First-principles data

## InPd2 (Pnma), relaxed using the r2SCAN functional, b the shortest axis and c the longest
LAK + Boltzmann transport with a constant relaxation time results
remark: the same calculation in r2SCAN missed its lab check on Hall coefficients for a constant mean free path; the mean Hall coefficient's sign depends on the scattering that is assumed; so anisotropic that a polycrystal's value can lie far from the mean
low-field Hall coefficient R0 for H ∥ a at T = 295 K: 0.639 ×10⁻¹⁰ m³/C
low-field Hall coefficient R0 for H ∥ b at T = 295 K: -1.94 ×10⁻¹⁰ m³/C
ordinary weak-field Hall coefficient at 295 K with the field along the c axis (negative for electron-like carriers): 0.873 ×10⁻¹⁰ m³/C
directionally averaged low-field Hall coefficient R0 at T = 295 K: -0.141 ×10⁻¹⁰ m³/C

## the gas-phase dissociative ionization e⁻ + InCl3(NHMe2) → InCl2(NHMe2)⁺ + Cl + 2 e⁻
r2SCAN-D4//ωB97X-D3(BJ) results
remark: not checked against measurements
thermodynamic energy threshold E_thr at 0 K: 10.85 eV

## intralayer Cr interstitial in free-standing monolayer 2H-WSe2
HSE results
lowest-energy charge state for a mid-gap Fermi level: 0.00 e
maximum stable defect charge q_max: 1 e
most negative stable charge state: -1 e

## gas-phase dissociation Al(iPr)2 → Al(iPr) + iPr
CCSD(T)//ωB97X-D3(BJ) results
remark: not checked against measurements
energy required to break the bond at T = 0 K: 1.45 eV

## Ni(acac)2 adsorbed on Ni/Si-terminated NiSi(111), acac: acetylacetonate
r2SCAN+rVV10//rev-vdW-DF2 results
remark: the same calculation in rev-vdW-DF2 missed its lab check; an adsorbed state has a lower form, perhaps behind a barrier
adsorption energy, with more negative values meaning stronger binding: -2.86 eV
ΔEf [Ni(s), CH4(g), H2O(g), H2(g) reference]: 9.55 eV

## 4H-SiC (P6_3mc), substitutional Hf on the C site, 4H structure, Hf relaxed to an interstitial-like position next to the vacant hexagonal carbon site, defect charge +2, excluding scattering by free carriers, mean over crystal directions
r2SCAN + T-matrix and Boltzmann transport results
remark: this method missed its lab check on dopants that give free carriers; the defect's scattering is probably a little low
phonon thermal conductivity at 300 K and a defect density of 1 × 10¹⁷ cm⁻³: 421 W/mK
κL at 300 K with 1 × 10¹⁸ defects/cm³: 375 W/mK
kL (300 K, defect conc. 1e19 cm⁻³): 241 W/mK
lattice thermal conductivity κL (300 K, 1e20 defects/cm³): 94.1 W/mK

## SiO2 on Si(110), Si atom (bonded to 1 H at 1.52 Å, 1 O at 1.72 Å and 3 Si at 2.35 to 2.43 Å; bonded to the added H; 0.5 Å into the Si from the interface) at interstitial H (charge -1; 0.1 Å into the Si from the interface) in a stack
r2SCAN ΔSCF on HSE06 geometries results
remark: atoms' shifts narrowly missed their lab check; one small model of the interface; the frozen core made Si's shifts 12% too large in test molecules
EB(Si 2p, with defect) − EB(Si 2p, same atom without defect): -0.92 eV

## In-Ga-Zn oxide (amorphous, 1:3:6 metal atomic ratio), O atom (bonded to 1 Ga and 3 Zn; to 1 Ga and 2 Zn without the defect; 3.31 Å from the defect) at an O vacancy (charge 0; the missing O was bonded to 1 Ga and 3 Zn; nearest metals Zn at 1.5 Å, Zn at 1.6 Å, Zn at 1.9 Å, Ga at 2.6 Å and Zn at 3.1 Å)
LAK on r2SCAN geometries results
remark: such values missed their lab check; a learned potential made the glass; includes a lasting rearrangement of the glass
¹⁷O quadrupole coupling C_Q (eQV_zz/h): 4.09 MHz

## Ga dangling bond back-bonded to three N atoms near the interface of Si3N4 on the polar faces of GaN, 0.6 Å into the GaN from interface 1, the Ga face, (0001), of GaN against Si3N4, total charge 0, reaction: Ga-H → bare Ga + H on a nearby anion
RPBE results
remark: one path at one site in one model; not checked against measurements
Ea (forward): 1.28 eV
activation energy of the reverse reaction: 0.21 eV
reaction energy ΔEr (EFS − EIS): 1.08 eV

## hydroxyl-covered (0001) face of alpha-Al2O3 with 15.3 bridged OH groups/nm², band of the Al-O stretch of OH bonded to two Al and Hf (mixed with the motion of the slab's own bonds; Hf-O stretch of OH bonded to Hf; one mode per cell) at the reacting site after the step O-HfCl3* + H2O → O-HfCl2(OH)* + HCl (earlier: HfCl4 binds at O-H and loses Cl as HCl), 1.4 nm² surface cell
GGA-PBEsol results
remark: not checked against measurements; the product may have lower forms; less sure, as it couples to atoms that were held; rough, from few k-points
in-plane infrared intensity Ix + Iy per cell: 400 km/mol

## gas-phase ion-pair formation e⁻ + nPrCHO → CH3CH2CHCHO⁺ (rearranged) + H⁻ + e⁻, parent molecule: butanal
PBE0-D3(BJ)//ωB97X-D3(BJ) results
remark: not checked against measurements
thermodynamic energy threshold E_thr at 0 K: 9.89 eV

## W5Si3 (I4/mcm), jump of one host Si atom into a neighboring Si vacancy, 2.47 Å jump with fractional vector 0, 0, -0.5, from the 4a Si site to an equivalent one
GGA-PBEsol results
remark: not checked against measurements
energy barrier Eb: 1.14 eV